First-principles data

CaNiN in #131 by r2SCAN + Boltzmann transport (remark: this method missed its lab check) -> EMFP at 295 K, ∥ a (ρλ product / phonon-limited resistivity) 35.1 nm, phonon-limited electron mean free path at 295 K along the c axis, calculated as ρλ divided by the phonon-limited resistivity 29.7 nm, electron mean free path along [100], weighted by contribution to the current, at 295 K 36.3 nm, λ_e along c (current-weighted, T = 295 K) 32.1 nm
Al2Y in #227 by PBEsol + Boltzmann transport (remark: the same calculation in r2SCAN missed its lab check) -> electron mean free path at 295 K, ρλ/ρ_ph 4.94 nm, current-weighted electron MFP at 295 K 6.28 nm
Al2NiSc in #63 by r2SCAN + Boltzmann transport (remark: this method missed its lab check) -> EMFP at 295 K, ∥ a (ρλ product / phonon-limited resistivity) 10.3 nm, b-axis electron mean free path at 295 K, ρλ/ρ_ph 7.70 nm, phonon-limited electron mean free path at 295 K along the c axis, calculated as ρλ divided by the phonon-limited resistivity 9.99 nm, electron mean free path along [100], weighted by contribution to the current, at 295 K 11.4 nm, current-weighted electron mean free path along the b axis at 295 K 8.62 nm, λ_e along c (current-weighted, T = 295 K) 10.6 nm
NiAs-type IrSn by RPBE + Boltzmann transport (remark: the same calculation in r2SCAN missed its lab check) -> EMFP at 295 K, ∥ a (ρλ product / phonon-limited resistivity) 11.9 nm, phonon-limited electron mean free path at 295 K along the c axis, calculated as ρλ divided by the phonon-limited resistivity 7.87 nm, electron mean free path along [100], weighted by contribution to the current, at 295 K 12.3 nm, λ_e along c (current-weighted, T = 295 K) 9.76 nm
L21 ScNi2Ga by r2SCAN + Boltzmann transport (remark: this method missed its lab check; the phonons aren't converged) -> electron mean free path at 295 K, ρλ/ρ_ph 4.02 nm, current-weighted electron MFP at 295 K 4.72 nm
B2 PdAl in #221 by PBEsol + Boltzmann transport (remark: the same calculation in r2SCAN missed its lab check) -> electron mean free path at 295 K, ρλ/ρ_ph 10.4 nm, current-weighted electron MFP at 295 K 14.1 nm
LiIrIn2 in #225 by RPBE + Boltzmann transport (remark: the same calculation in r2SCAN missed its lab check) -> electron mean free path at 295 K, ρλ/ρ_ph 9.43 nm, current-weighted electron MFP at 295 K 10.2 nm
SrCu2Ga in #166 by r2SCAN + spin-orbit coupling + Boltzmann transport (remark: the same calculation in r2SCAN missed its lab check) -> EMFP at 295 K, ∥ a (ρλ product / phonon-limited resistivity) 9.04 nm, phonon-limited electron mean free path at 295 K along the c axis, calculated as ρλ divided by the phonon-limited resistivity 4.98 nm, electron mean free path along [100], weighted by contribution to the current, at 295 K 9.67 nm, λ_e along c (current-weighted, T = 295 K) 7.10 nm